Calculated properties

According to HSE06 hybrid DFT, a neutral Rb-site vacancy (site 2 of 2) in Rb2O (dirubidium oxide) [No. 166] (supercell of 24 atoms, under rubidium-rich conditions) (remark: doubtful: it includes the strain energy of another functional's geometry) has an energy of formation of 2.28 eV.
According to vdW-DF2, Td-tungsten telluride has a DOS within ~0.4 eV of EF of 0.271 states/eV per atom.
According to HSE06 hybrid DFT, a (001) film of Ti3SiC (about 12 Å thick (on the ordered crystal's own axes), with Nb for the outermost Ti) has a workfunction of 4.05 eV.
According to r²SCAN+SOC, a (0001) slab of WCuAl [No. 151] (4.2 Å slab) has a workfunction of 4.60 eV.
According to TASK, a neutral Sr vacancy in Sr2Mg4Sn3Bi [P-4m2] (30-atom cell) has a DOS within ~0.4 eV of EF of 0.248 states/eV per atom.
According to HISS, a (101) slab of Mo5Ir4Ni [No. 123] (10.8 Å slab) has a computed VBM–CBM gap of 0.00 eV.
At the HSE06 hybrid DFT level, Zr3Ti3CoSe2 [P31m] shows a DOS within ~0.4 eV of EF of 0.511 states/eV per atom.
At the r2SCAN meta-GGA level, the neutral O interstitial in CaRhNiSi2 [No. 119] (25-atom supercell) shows a DOS within ~0.4 eV of EF of 0.476 states/eV per atom.
At the r2SCAN meta-GGA level, a (110) surface slab of Ti2CO (roughly 8 Å in thickness, outermost Ti sites occupied by Mn) shows a magnetization M of 0.89 Bohr magnetons per atom.
At the optB88-vdW level, the (110) surface of Hf2MnRh [P4/mmm] (4.5 Å film) shows a workfunction of 3.58 eV.
At the r²SCAN+SOC level, Y2Pd6B [Fm-3m] shows a DOS within ~0.4 eV of EF of 0.400 states/eV per atom.
At the HSE06 hybrid DFT level, a (101) slab of Cu2CoBr4 [No. 121] (14.8 Å slab) shows a computed VBM–CBM gap of 2.82 eV.
When Sr2Sb (I4/mmm) is measured, a = 5, c = 17.41 Å (X-ray diffraction). According to r2SCAN meta-GGA, Sr2Sb [No. 139] has an a of 5.035 Å, a c-axis lattice parameter of 17.82 Å, a crystallographic density Dx of 4.368 g cm⁻³, a mean distance to the closest neighbouring atom of 3.384 Å and a shortest interatomic distance of 3.338 Å.
According to r2SCAN meta-GGA, RbSn2Cl5 [Fmmm] has an a of 11.44 Å, a b-axis lattice constant of 11.44 Å and a c-axis lattice parameter of 14.37 Å.
At the r2SCAN meta-GGA level, HfSb [P213] shows a DOS within ~0.4 eV of EF of 0.387 states/eV per atom.
According to HSE06 hybrid DFT, a neutral N-site vacancy (site 2 of 4) in ordered YSc0.75In0.25N2 [No. 10] (32-atom supercell) has a computed largest energy gap near the Fermi level of 0.724 eV and a computed energy gap between occupied and unoccupied states of 0.000 eV.
At the r2SCAN meta-GGA level, TaAlN2 [No. 156] shows a lowest q = 0 optical phonon frequency ν_opt (minus sign if imaginary) of 155.9 cm-1.
At the HSE06 hybrid DFT level, a neutral Hf-site vacancy (next to 4 Se and 2 Te) in a sheet of HfSeTe (27-atom supercell) (remark: doubtful) shows an electron affinity of 4.50 eV.
At the HSE06 hybrid DFT level, a H dopant on an O site (4-fold site) in high-pressure clinoenstatite (magnesium metasilicate) [No. 15] (on 1 of 24 sublattice sites) (remark: doubtful: a label or description may not fit the structure that was computed) shows an average distance from the dopant site to its nearest neighbor of 1.916 Å.
According to HSE06 hybrid DFT, Ti4Rh2Pt2CuAg3Al4 [No. 121] has a computed VBM–CBM gap of 0.00 eV.
At the MS0 level, a neutral Ta antisite on the Si site (next to 1 Nb, 5 Si, 1 Ta and 3 W) in TaNbWSi6 [No. 42] (vs. pure elements, 27 atoms/cell) (remark: doubtful: it includes the strain energy of another functional's geometry) shows an energy of formation of 1.60 eV.
At the HSE06 hybrid DFT level, a Ti dopant on a Ta site (site 3 of 3) in Ta5NbN3 [No. 146] (on 1 of 20 sublattice sites) shows an energy of substitution of -1.11 eV.
At the DFT (PBEsol) level, the (11-20) surface of Zr4GeC2S [P-6m2] (6.7 Å film) shows a workfunction of 3.18 eV.
According to HISS, a (100) slab of BaRh2Zn2 [No. 139] (11.2 Å slab) (remark: doubtful) has a DOS within ~0.2 eV of EF of 0.288 states/eV per atom.